Computed values

At the r2SCAN level, the CdMgGe$_{2}$P$_{4}$ (105) surface in I$\bar{4}$ (remark: may be polar) shows an E$_{surf}$ of 0.89 J/m².

At the r2SCAN+rVV10 level, the Th$_{3}$BaAs$_{4}$ (0001) surface in P6$_{3}$/mmc shows an E$_{surf}$ of 1.12 J/m².

According to r2SCAN+rVV10, the hexagonal Pd$_{2}$Ge (20$\bar{2}$1) surface in P$\bar{6}$2m has an E$_{surf}$ of 1.65 J/m².

According to r2SCAN, the (010) surface of In2Ga3P3S3 in Pmm2 has an E$_{surf}$ of 0.53 J/m².

At the r2SCAN level, the AlInSc$_{2}$ (210) surface in Fm$\bar{3}$m shows an E$_{surf}$ of 1.33 J/m².

At the r2SCAN+rVV10 level, the In$_{2}$MgCu$_{2}$S$_{5}$ (041) surface in C222$_{1}$ shows an E$_{surf}$ of 0.72 J/m².

At the r2SCAN level, the Cr$_{3}$Cs$_{2}$Te$_{6}$ (10$\bar{1}$) surface in C2/m shows an E$_{surf}$ of 0.26 J/m².

At the r2SCAN+rVV10 level, the Ag$_{8}$Se (110) surface in I4/mmm shows an E$_{surf}$ of 1.03 J/m².

At the r2SCAN level, the Cu$_{2}$BaO$_{2}$ (001) surface in I4$_{1}$/amd shows an E$_{surf}$ of 0.77 J/m².

According to r2SCAN+rVV10, the B3 calcium monotelluride (331) surface (remark: may be polar) has an E$_{surf}$ of 0.60 J/m².

According to r2SCAN, the SrLiAs (210) surface in Pnma has an E$_{surf}$ of 0.71 J/m².

At the r2SCAN+rVV10 level, the (011) surface of LiMgVO4 in Cmcm shows an E$_{surf}$ of 0.99 J/m².